DFT results

perovskite SrTiO3 with 1 Zr for Ti in 8 formula units (stress-free) was studied in HSE06 on r2SCAN+rVV10 geometries (remark: not checked against measurements), where its total energy minus the combined energy of 0.875 SrTiO₃ and 0.125 SrZrO₃, each in the perovskite structure equals 41.7 meV per formula unit.